rev-vdW-DF2 run on CHCHC(ads) → CHC(ads) + CH(ads) on η2-phase CuAl(001), Al/Cu-terminated, Miller indices referred to axes b < c < a (remark: the surface itself rearranges; a much lower path may exist) finished: carbon–carbon distance in the transition structure (bond being broken) = 1.96 angstrom, absolute value of the transition-state imaginary frequency, frozen slab = 187 1/cm, net Bader charge of the adsorbate at the transition state = -3.22 e, ΔE_ZPE‡ for the forward reaction = -0.10 eV
rev-vdW-DF2 run on α-cristobalite SiO2(101) with 4.9 single silanols per nm², band of the antisymmetric C-H stretch of CH3 bonded to Al (4 modes per cell) at the reacting site after the step Hf-O-H* + AlMe3 → Hf-O-AlMe2* + CH4 (earlier: HfCl4 binds at O-H and loses Cl as HCl, then H2O replaces the grafted group's Cl with OH, releasing HCl (three times)), 1.6 nm² cell (remark: the product may have lower forms) finished: avg. bond length (stretching bonds) = 1.105 angstrom